gallium arsenide(1 1 0) surface, slab thickness = 14.1 Å | PET-OMat-S (machine-learned potential) | surface energy σ 0.55 J m-2 [expt.: surface energy = 0.73 J/m² (single crystal, (110) face, indentation bend fracture)]
Sn4Ni3(0 0 1) surface (C2/m), slab thickness = 14.9 Å | MACE-MPA-0 (machine-learned potential) | surface energy σ 0.84 J m-2
MnVP2 (Pmn21), (010) surface, 10.6 Å film | PET-OMat-S (machine-learned potential) | surface energy σ 2.39 J m-2
NiTiSi2(1 0 0) surface (Pmmn), slab thickness = 7.7 Å | LDA (remark: doubtful: it includes the strain energy of another functional's geometry) | surface energy σ 1.62 J m-2
alpha-quartz SiO2 (P3221), (0001) surface, 7.3 Å film | PBE (remark: doubtful: it includes the strain energy of another functional's geometry) | surface energy σ 2.23 J m-2 [expt.: SiO2 (quartz, P3121): mean surface energy = 0.78 J/m² (powder)]
Si2CGe (P63mc), (11-20) surface, 8.6 Å film | optB88-vdW | surface energy σ 0.38 J m-2
TiZrC2(11-20) surface (R-3m), slab thickness = 4.8 Å | r2SCAN (remark: doubtful: it includes the strain energy of another functional's geometry) | surface energy σ 3.59 J m-2
bismuth oxide(0001) surface (R-3c), slab thickness = 9.2 Å | MACE-MPA-0 (machine-learned potential) | surface energy σ 0.31 J m-2
Zn2AsBr(11-20) surface (R3m), slab thickness = 4.1 Å | SevenNet-0 (machine-learned potential) | surface energy σ 0.09 J m-2
Bi3Sr2Rb5(1 0 0) surface (I4/mmm), slab thickness = 5.9 Å | PET-OMAD-S (machine-learned potential) | surface energy σ 0.21 J m-2
trigonal lithium niobate(11-20) surface, slab thickness = 7.7 Å | SevenNet-0 (machine-learned potential) | surface energy σ 0.95 J m-2
indium monotelluride(0 1 0) surface (C2/m), slab thickness = 8.9 Å | PBEsol | surface energy σ 0.28 J m-2
BiNaO2(0 0 1) surface (C2/c), slab thickness = 7.2 Å | SevenNet-l3i5 (machine-learned potential) | surface energy σ 0.32 J m-2
B2 MgAu (Pm-3m), (110) surface, 6.9 Å film | PBEsol | surface energy σ 0.96 J m-2
alpha-Ga2O3 (R-3c), (0001) surface, 9.1 Å film | PBE+D3(BJ) (remark: doubtful: it includes the strain energy of another functional's geometry) | surface energy σ 1.23 J m-2
NiRhAs(1 0 0) surface (P4/nmm), slab thickness = 3.6 Å | PBEsol | surface energy σ 1.65 J m-2
Si3GeC2 (Cc), (010) surface, 10.1 Å film | MS2 (remark: doubtful: it includes the strain energy of another functional's geometry) | surface energy σ 1.60 J m-2
galena (lead sulfide) (Fm-3m), (0 0 1) slab, slab thickness = 14.9 Å | revTPSS (remark: doubtful: it includes the strain energy of another functional's geometry) | surface energy σ 0.23 J m-2
Tl2Au(1 0 1) surface (I4/mcm), slab thickness = 8.9 Å | PBE (remark: doubtful: it includes the strain energy of another functional's geometry) | surface energy σ 0.35 J m-2
Ni3Pd2(1 0 0) surface (C2/m), slab thickness = 3.7 Å | PET-OMat-S (machine-learned potential) | surface energy σ 1.85 J m-2
anatase titanium dioxide(1 1 0) surface, slab thickness = 12.0 Å | PBE | surface energy σ 1.09 J m-2 [expt.: TiO2 (anatase, I41/amd): mean surface energy = 0.7 J/m²]
Mg2CdZnO4 (P3m1), (11-20) surface, 6.6 Å film | PBE (remark: doubtful: it includes the strain energy of another functional's geometry) | surface energy σ 0.96 J m-2
Mg2Li(10-10) surface (P-3m1), slab thickness = 5.5 Å | PET-OMAD-S (machine-learned potential) | surface energy σ 0.60 J m-2
corundum-type In2O3 (R-3c), (10-11) surface, 6.9 Å film | PBE | surface energy σ 0.81 J m-2
Pt (Fm-3m), (001) surface, 7.9 Å film | PBE+SOC (remark: doubtful: it includes the strain energy of another functional's geometry) | surface energy σ 1.82 J m-2 [expt.: Pt (Fm-3m): mean surface energy = 2.28 J/m² (at the melting point)]
Al2PAs(1 1 0) surface (Pmn21), slab thickness = 6.8 Å | PET-OMat-S (machine-learned potential) | surface energy σ 0.68 J m-2
Rb4PdPtC4 (C2/m), (010) surface, 10.7 Å film | PBEsol | surface energy σ 0.33 J m-2
Ga2In3P5(1 0 0) surface (I-4m2), slab thickness = 4.1 Å | r2SCAN (remark: doubtful: it includes the strain energy of another functional's geometry) | surface energy σ 0.61 J m-2
orthorhombic perovskite cadmium metastannate(0 0 1) surface, slab thickness = 11.1 Å | SevenNet-0 (machine-learned potential) | surface energy σ 1.05 J m-2
wurtzite indium antimonide(11-20) surface, slab thickness = 9.2 Å | PBE (remark: doubtful: it includes the strain energy of another functional's geometry) | surface energy σ 0.29 J m-2
FeZnTe2(11-20) surface (P-3m1), slab thickness = 8.3 Å | PBEsol (remark: doubtful) | surface energy σ 0.63 J m-2
barium cuprate(0 0 1) surface (Cmcm), slab thickness = 8.0 Å | MACE-MPA-0 (machine-learned potential) | surface energy σ 0.56 J m-2